Simulation summary

[r2SCAN+rVV10] iron cluster (n = 4) on a bare ZrN(100) substrate, most stable 3D or vertical isomer: shortest Fe-Fe distance within the cluster = 2.27 Å, shortest distance to a surface N atom = 1.87 Å, net Bader charge on the cluster = -0.65 e, net Hirshfeld spin moment on the cluster = 10.8 μB, adhesion energy against the free cluster frozen in this shape (positive if bound) = 5.92 eV